DFT results

compound	symmetry	method	remark	result
Rb2KGdI6	C2, No. 5	r²SCAN+rVV10	-	V_zz at the K nucleus 0.69 ×10²¹ V/m²; η_Q(K) 0.34; absolute value of the nuclear quadrupole coupling constant of potassium 1.01 MHz; maximum potassium nuclear quadrupole resonance (NQR) frequency 0.516 MHz; V_zz at the Gd nucleus -2.47 ×10²¹ V/m²; η_Q(Gd) 0.77
Pd2TiIn	Fm-3m, No. 225	r²SCAN	-	volume 16.4 Å³ per atom
K2MnSnTe4	I-42m, No. 121	r²SCAN+rVV10	-	number of 3p electrons per potassium atom in filled states 6.0; occupied K 3p band center relative to the valence band maximum -13.87 eV; number of 3d electrons per manganese atom in filled states 5.4; occupied Mn 3d band center relative to the valence band maximum -2.83 eV; number of 5s electrons per tin atom in filled states 1.4; occupied Sn 5s band center relative to the valence band maximum -7.64 eV
Ca2PdCu	Fm-3m, No. 225	r²SCAN	-	first-neighbor distance r(Ca–Cu) 3.05 Å; first-neighbor distance r(Ca–Pd) 3.05 Å
Rh3IrB3	R-3	r²SCAN	-	ħω_p (intraband, unscreened) 3.57 eV; lowest of the three principal unscreened plasma energies 3.17 eV; solar energy absorption of an opaque layer 43 %; visible transmittance T_vis at a film thickness of 10 nm 28 %; spectral width of the hyperbolic regime 0.00 eV; average imaginary part of the interband relative permittivity (800–2500 nm) 40
Fe7Ir	P4/mmm, No. 123	r²SCAN	-	average Bader volume of Fe 11.3 Å³; average Bader volume of Ir 18.6 Å³
BaLaCuSe3	Cmcm	HSE	-	calculated minimum vertical gap between the valence and conduction bands 2.22 eV; bandgap calculated with spin–orbit coupling (SOC) 1.91 eV
Sr2CuAu4Si3	P-4m2, No. 115	r²SCAN	-	ε_2^inter(3 eV) 9.0; ε_2^inter(5 eV) 5.6
Sb3As	Pmm2, No. 25	r²SCAN+rVV10	-	ε_2^inter(0.5 eV) 104; ε_2^inter(0.75 eV) 72; ε_2^inter(1 eV) 65; ε_2^inter(1.25 eV) 47; ε_2^inter(1.5 eV) 43; ε_2^inter(2 eV) 38
Hf4C2AsP	P-6m2, No. 187	r²SCAN	-	volume 15.5 Å³ per atom
Pb2NdAl3O8	Pn-3m, No. 224	r²SCAN	-	bulk/shear modulus ratio 2.16; longitudinal wave velocity 5.43 km/s; transverse speed of sound 2.91 km/s; Debye sound velocity v_D 3.25 km/s; θ_D 387 K; lower limit of lattice thermal conductivity 1.0 W/m-K
Nb12Ge3As	Pmmm, No. 47	r²SCAN	-	V_zz at the As nucleus 0.19 ×10²¹ V/m²; η_Q(As) 0.03; absolute value of the nuclear quadrupole coupling constant of arsenic 1.46 MHz; maximum arsenic nuclear quadrupole resonance (NQR) frequency 0.730 MHz
Ta4NbMn5	P4/mmm	r²SCAN	metallic, and in good metals electrons carry most of the heat	bulk/shear modulus ratio 2.00; longitudinal wave velocity 5.69 km/s; transverse speed of sound 3.12 km/s; Debye sound velocity v_D 3.48 km/s; θ_D 428 K; lower limit of lattice thermal conductivity 1.1 W/m-K
Cs2PtBr2Cl4	I4/mmm, No. 139	r²SCAN+rVV10	-	hull distance 2 meV atom⁻¹; cohesive energy 3.24 eV/atom; density 4.65 g cm⁻³; E_form (SOC) -1.474 eV/atom
VCu2	I4/mmm	r²SCAN	-	shortest Cu–Cu distance 2.52 Å; shortest V–V distance 2.57 Å
La2Pt4SnSi3	P-4m2, No. 115	r²SCAN	-	Fermi-level DOS including spin-orbit effects 0.53 per eV per atom
La6RuIr2Au	R3, No. 146	r²SCAN	-	V_zz at the Ru nucleus -3.51 ×10²¹ V/m²; η_Q(Ru) 0.00; absolute value of the nuclear quadrupole coupling constant of ruthenium 39.0 MHz; maximum ruthenium nuclear quadrupole resonance (NQR) frequency 11.7 MHz
C4H6CuO5	Pmn21	r²SCAN+rVV10	-	compression modulus 22 GPa
La5Ru3In2	I213, No. 199	r²SCAN	-	average Bader volume of La 24.7 Å³; average Bader volume of Ru 27.6 Å³; average Bader volume of In 26.7 Å³
SrBi2O6	P-31m, No. 162	r²SCAN	-	absolute value of the nuclear quadrupole coupling constant of bismuth 118 MHz; maximum bismuth nuclear quadrupole resonance (NQR) frequency 19.6 MHz; V_zz at the O nucleus -10.5 ×10²¹ V/m²; η_Q(O) 0.75; absolute value of the nuclear quadrupole coupling constant of oxygen 6.51 MHz; maximum oxygen nuclear quadrupole resonance (NQR) frequency 1.80 MHz
SrSi7P10	P1, No. 1	r²SCAN	-	electron effective mass for density of states calculations 0.54 m_e; CB effective density of states at 300 K 9.9e+18 per cm³; gap to the next-higher conduction band 0.31 eV; hole eff. mass 1.3 m_e; hole density-of-states effective mass 2.4 m_e; valence band effective density of states N_v at 300 K 9.6e+19 per cm³
CsBrCl	I4/mmm, No. 139	r²SCAN+rVV10 shifted to the HSE06 gap	-	static refractive index n(0) 1.93; clamped-ion dielectric permittivity ε(∞) 3.71; real part of the complex refractive index at 589 nm 2.10; zero-frequency electronic birefringence Δn(0) 0.878; birefringence value (Δn) at λ = 589 nm 1.243; direct absorption onset at α = 1 μm⁻¹ 3.30 eV
C20H16O2	P-1, No. 2	r²SCAN+rVV10 shifted to the HSE06 gap	-	n (λ = 589 nm, E at 48° to c) 1.71; n (λ = 589 nm, E at 10° to b) 2.05; n (λ = 589 nm, E at 42° to c) 2.23
SrPd4SnAs2	P4/mmm, No. 123	r²SCAN	-	number of 4s electrons per arsenic atom in filled states 1.7; mean energy of the filled arsenic 4s states measured from the Fermi level -11.66 eV; number of 4p electrons per arsenic atom in filled states 3.8; mean energy of the filled arsenic 4p states measured from the Fermi level -3.87 eV